{"compound": "freestanding (100)-oriented HfO2 thin film 6 cation layers thick, cut from the ferroelectric orthorhombic Pca2_1 phase", "system": "polar c direction, nothing adsorbed, each 51 Å² 1×2 cell with 1 O vacancy and 2 Sc in place of Hf, Sc in the second cation plane from the top", "method": "r2SCAN+rVV10", "remark": "not checked against measurements", "solution energy (taking up bixbyite Sc2O3 and giving off monoclinic HfO2) [eV per Sc]": 0.501, "change on doping in the vacuum-level step (face near the dopants minus far face) [eV]": -0.31}